compound & symmetry & system & functional & remark & cell spin magnetic moment [μ_B] & largest atomic spin magnetic moment [μ_B] \\
\hline
triclinic ZnN$_6$ & P1 & $\mathrm{C_{N}}$ center (site 5 of 8), site fraction 1/24 & DFT (PBEsol) & doubtful: it relaxed to a cell whose proportions differ from the given one's by over 8% & 1 & 0.261 \\